Compound, Symmetry, System, Theory, Remark, Result
the reaction CH4* → CH3* + H* on Ru/Si-terminated CsCl-type RuSi(110) precovered with 8.2 CH3 per nm², -, 0.97 nm² cell, RPBE//rev-vdW-DF2, "the surface itself rearranges; the layer rearranges into a higher form than its reference, and a lower one may exist; the barrier may be too high, as the path starts above the reactants' lowest state", reverse Ea relative to isolated adsorbed products 0.47 eV
amorphous ternary oxide containing gallium and zinc in a mole ratio of 1 to 5, -, "O atom (bonded to 4 Zn; 3.01 Å from the defect) at an O vacancy holding one H (charge +1; as H on metal; the missing O was bonded to 4 Zn; nearest metals Zn at 1.8 Å, Zn at 1.9 Å, Zn at 2.6 Å, Zn at 2.7 Å and Zn at 3.1 Å)", HSE06 on r2SCAN geometries, such values missed their lab check; a learned potential made the glass, nuclear quadrupole coupling constant C_Q of ¹⁷O -1.96 MHz
monolayer of SnS-type SnSiTe2 whose upper sublayer holds Si and Te and whose lower sublayer holds Sn and Te, -, "with no polar displacement, on the polar form's lattice", DFT (r2SCAN), "not checked against measurements; the gap closes away from the polar form, so it's sensitive to the k-mesh", total energy with respect to the polar structure 396.54 meV per 4-atom cell
ordered Hf0.5Zr0.5O2, No. 4, "Rh substituting for Hf, atomically ordered alloy", DD-RSH-CAM, -, ZPL for capture of a valence-band hole (initial charge state -2) 4.10 eV; relaxation energy for hole capture in charge state -2 1.48 eV; mean energy of the phonons coupled to hole capture by a centre of charge -2 54 meV; Huang–Rhys factor (lower bound) for hole capture in the -2 charge state 27.4; classical energy barrier for hole capture by multiphonon emission at charge -2 1.16 eV; emission peak energy for radiative hole capture in charge state -2 2.62 eV
H/Si(110) at a coverage of one H on every top-layer Si atom, -, "etch step (*Si)(*SiH)2SiF + F(g) → (*SiH)2SiF2 + *Si• (F• breaking the Si-Si back bond), lateral cell size: 1.25 nm²", RPBE//r2SCAN+rVV10, not checked against measurements, E(product) − E(separated reactants) -3.44 eV
lone B adatom on an octahedrally coordinated (1T) SnS2 monolayer, -, -, r2SCAN+rVV10, not checked against measurements; may depend on the cell and k-mesh, adatom binding energy relative to the free atom (negative = bound) -5.189 eV
formation of 2 NH2* from N2H4* on Ir(211) with acac preadsorbed at an areal density of 1.6 nm⁻², -, "1.82 nm² cell, acac: acetylacetonate", harmonic transition-state theory on RPBE//rev-vdW-DF2, "the layer rearranges into a higher form than its reference, and a lower one may exist; the layer has a lower arrangement that the search missed; the search may have missed a lower arrangement of the layer", decadic logarithm of the forward rate coefficient in s⁻¹ at 200 °C 11.3; decadic logarithm of the forward rate coefficient in s⁻¹ at 300 °C 11.7; decadic logarithm of the forward rate coefficient in s⁻¹ at 400 °C 12.0
otherwise adsorbate-free InN(10-10) surface, -, "reaction H2O(g) + CH3* → OH* + CH4(g) (exchange with a surface group; the molecule's H atom bonds to the surface group's C atom, and the rest of the molecule stays on the surface) at a surface In atom, H on an adjacent N, 1.61 nm² surface cell", transition-state theory on rev-vdW-DF2//r2SCAN+rVV10, not checked against measurements, log10 of the gas-surface reaction rate in s⁻¹ per free site at a reactant gas pressure of 1 Torr and 400 °C 2.1; log10 of the gas-surface reaction rate in s⁻¹ per free site at a reactant gas pressure of 1 Torr and 550 °C 2.2; log10 of the gas-surface reaction rate in s⁻¹ per free site at a reactant gas pressure of 1 Torr and 700 °C 2.4; log10 k_ads→TS (k in s⁻¹) at 400 °C 7.6; log10 k_ads→TS (k in s⁻¹) at 550 °C 8.5; log10 k_ads→TS (k in s⁻¹) at 700 °C 9.2
gaseous La(OAc)3, -, name: tris(acetato)lanthanum, r2SCAN-D4//ωB97X-D3(BJ), not checked against measurements; the ion is at best metastable, adiabatic electron affinity EA_ad -0.03 eV; VDE (anion) 0.64 eV
diamond (carbon), -, "Si–Mg complex (Si_{C}–Mg_{C}), lowest-energy configuration for each charge state", hybrid DFT (HSE06), -, "hydrostatic strain-induced shift in formation energy for charge state q = 0 at ΔV/V = -1.5% 667 meV; hydrostatic strain-induced shift in formation energy for charge state q = 0 at ΔV/V = +1.5% -655 meV; strain-induced change in formation energy of the defect in charge state 0, most favourable orientation, (001) biaxial strain of -2% 1566 meV; strain-induced change in formation energy of the defect in charge state 0, most favourable orientation, (001) biaxial strain of +2% -1538 meV; change in defect formation energy at -1% strain under uniaxial stress along [110] for charge state 0, most favorable orientation 207 meV; change in defect formation energy at +1% strain under uniaxial stress along [110] for charge state 0, most favorable orientation -553 meV"
hydroxylated monoclinic HfO2(001) surface bearing 7.6 bridging OH per nm², -, "reaction O-H* + O-Sn(NMe2)3* → (O)2Sn(NMe2)2* + HNMe2 (later ligand exchange; following O-H* + Sn(NMe2)4 → O-Sn(NMe2)3* + HNMe2; the grafted Sn is bonded to two O and one OH of the surface), computational cell spanning 1.06 nm^2", r2SCAN+rVV10, this method missed its lab check on barriers, "energy barrier 0.41 eV; E(TS) − E(adsorbed products) 1.12 eV; overall activation energy (maximum energy increase from any state to any later state, including desorption) 1.23 eV"
pristine (0001) facet of alpha-Al2O3, -, "band of the Al-O stretch of O bonded to three Al and Hf (mixed with the Hf-O stretch of O bonded to Al and Hf; symmetric Hf-O stretch of O bonded to three Al and Hf; one mode per cell) at the reacting site after the step HfCl3* → HfCl2* + Cl* (earlier: HfCl4 dissociates at its bond to Cl), slab model with a cell area of 1.4 nm²", r2SCAN+rVV10, "such values missed their lab check in r2SCAN+rVV10; other bonds also changed, which the equation doesn't show; the product may have lower forms", harmonic vibrational frequency 758 1/cm
BAs (F-43m) at 3.12% Mg occupancy of the B site (1.1×10²¹ Mg atoms per cm³), -, "periodically doped with neutral impurities, r2SCAN cell parameters from before doping, excluding SOC", HSE06 on r2SCAN geometries, not checked against measurements, "ΔE_VBM (doped minus undoped, host cores aligned) 0.279 eV; fraction of spectral weight preserved at the valence band edge 81 %; VBM weight on Mg 1.9 %; host-core-aligned shift of the conduction band minimum (CBM) with doping 0.060 eV; fraction of spectral weight preserved at the conduction band edge 95 %; atom-projected weight of Mg at the conduction band edge EC 0.7 %"
4H-carborundum, -, "O–vacancy complex (O_{i}–V_{Si}), at a hexagonal (h) Si lattice site, total spin moment 0 μB in the 0 charge state and 1 μB in the -1 charge state", hybrid DFT (HSE06), "the same atoms are lower as another defect; the spin is unsure; may be a broken-symmetry spin state; such barriers missed their lab check, and real ones can be far lower", hole capture barrier from Marcus theory (initial charge state -1) 1.27 eV
gas-phase insertion pathway from TiCl4 + SiHCl to Ti(SiHCl2)Cl3, -, -, ωB97X-D3(BJ), -, molar reaction entropy ΔrS at T = 298 K and p = 1 bar -150.2 J/(mol K); change in zero-point energy on reaction 9.5 kJ mol⁻¹
2H-WSe2, P63/mmc, "Ta on W's site next to interstitial H, 2H polytype, at the measured lattice, charge 0, C2v symmetry", hybrid DFT (HSE06), -, mean separation of the defect's hydrogen atom from 2 neighbouring tungsten atoms 1.892 Å
amorphous In-Ga-Zn oxide (In:Ga:Zn = 2:1:3), -, "O atom (bonded to 4 Zn; 2.26 Å from the defect) at interstitial H (charge +1; as a hydroxyl; nearest metals Zn at 2.2 Å, Zn at 2.4 Å, Zn at 2.4 Å, Zn at 2.5 Å and Zn at 3.2 Å)", LAK on r2SCAN geometries, such values missed their lab check; a learned potential made the glass; includes a lasting rearrangement of the glass, nuclear quadrupole coupling constant C_Q of ¹⁷O 3.00 MHz
a-In–Ga–Zn–O with cation ratio In:Ga:Zn = 3:1:1, -, "O atom (bonded to 1 In, 2 Ga and 1 Zn; to 1 In and 2 Ga without the defect; 2.42 Å from the defect) at an O vacancy holding two H (charge 0; as two H on metals; the missing O was bonded to 2 In and 1 Ga; nearest metals In at 1.8 Å, Ga at 2.0 Å, In at 2.9 Å, Zn at 3.1 Å and In at 3.3 Å)", HSE06 on r2SCAN geometries, such values missed their lab check; a learned potential made the glass; includes a lasting rearrangement of the glass, nuclear quadrupole coupling constant C_Q of ¹⁷O 4.08 MHz
tantalum trialuminide, No. 139, "D0₂₂ structure, equibiaxial tension in (110), normal direction relaxed", DFT (r2SCAN), past the first instability in r2SCAN, average in-plane true stress at 14% biaxial strain 25.0 GPa; average in-plane true stress at 16% biaxial strain 25.7 GPa; average in-plane true stress at 18% biaxial strain 26.0 GPa; average in-plane true stress at 20% biaxial strain 25.9 GPa; average in-plane true stress at 22% biaxial strain 25.5 GPa; average in-plane true stress at 24% biaxial strain 25.0 GPa
"F2 adsorbed on hydroxylated bixbyite In2O3(111), with 3.4 bridging OH per nm²", -, "coverage 0.56 per nm², intact", r2SCAN+rVV10, "partly dissociated, with a bond stretched by over 18%; at best metastable, as a reacted form is lower in r2SCAN+rVV10", "surface deformation energy 0.29 eV; E(adsorbate in adsorbed geometry) − E(relaxed free adsorbate) 1.07 eV; adsorbate-slab interaction energy, excluding deformation energies -2.06 eV; nonlocal vdW term of the adsorption energy -0.11 eV; change in vibrational zero-point energy (ZPE) due to adsorption 0.02 eV; highest harmonic vibrational frequency of the adsorbate 453 1/cm"
monoclinic zirconium oxide, No. 14, "Cl–Ca complex (Cl_{O}–Ca_{Zr}), charge 0, spin 1/2, on the O site with 3 Zr at a mean 2.09 Å, about C1 symmetry, nucleus: Zr with 7 O at 2.06 to 2.24 Å, 2.22 Å from the atom with the most spin", hybrid DFT (HSE06), this charge is never the stable one; the isotropic part is numerically unsure by about 3 MHz; the isotropic part lacks core polarization, A(⁹¹Zr) principal value (smallest in magnitude) 7.10 MHz; ⁹¹Zr principal hyperfine coupling constant of intermediate magnitude 9.40 MHz; A(⁹¹Zr) principal value (largest in magnitude) 9.59 MHz
reaction AlH3(N(CH3)3)* → AlH2(N(CH3)3)* + H* on Al-terminated RuAl(100) precovered with 1.9 chd per nm², -, "1.61 nm² cell, chd: 1,3-cyclohexadiene", RPBE//rev-vdW-DF2, -, activation energy from the adsorbed reactant 0.77 eV; ETS relative to the gas-phase reactant -0.39 eV
amorphous InGaZnO4 with 6.9 OH per nm², -, "band of the bend of OH bonded to Al, Ga and In (the lower in wavenumber of 2 such; one mode per cell) at the reacting site after the step O-H* + O-AlMe2* → (O)2AlMe* + CH4 (earlier: AlMe3 monomer binds at O-H and loses Me as CH4), 1.2 nm² cell", DFT-PBEsol, "such values missed their lab check in r2SCAN+rVV10; one small patch, and a learned potential made the glass; another conformer than in r2SCAN+rVV10; the product may have lower forms", harmonic vibrational frequency 933 1/cm
"Ti_3 cluster on α-cristobalite SiO2(101) (2.4 OSiMe3/nm², 2.4 OH/nm²)", -, most stable 3D or vertical isomer, r2SCAN+rVV10, "may include a change of the surface itself; an atom lies within the surface; the heaped form may be barely stable, or a saddle", minimum intra-cluster Ti-Ti bond length 2.34 Å; shortest distance to a surface H atom 2.18 Å; cluster charge by Bader (QTAIM) partitioning 0.61 e; cluster net spin magnetic moment from Hirshfeld analysis 3.8 μB; cluster adhesion energy referenced to the unrelaxed gas-phase cluster in its supported shape (positive means bound) 1.84 eV